Calculated properties

Ti2TaNb3N6 (Cm), -2.4% biaxial strain in the (100) plane
functional: PET-OMat-S (machine-learned potential)
strain energy: 24.85 meV/atom
direction-averaged in-plane stress σ$_{ip}$ (positive for tension): -16.49 GPa

Ba2ZrTiO6 (P4/mmm), -0.75% uniaxial strain along [110]
functional: rigid-ion Morse (force field)
strain energy: 0.607 meV/atom
σ (uniaxial, tension positive): -1.873 GPa

ZrVC$_{2}$ (R$\bar{3}$m, #166), -2.4% strain applied along the [11$\bar{2}$0] axis
functional: PET-OMAD-S (machine-learned potential)
strain energy: 7.815 meV/atom
σ (uniaxial, tension positive): -10.10 GPa

delta′-niobium mononitride (P6$_{3}$/mmc, #194), +2.4% strain applied along the [0001] axis
functional: PET-MAD-S 1.6 (machine-learned potential)
strain energy: 11.09 meV/atom
σ (uniaxial, tension positive): 14.12 GPa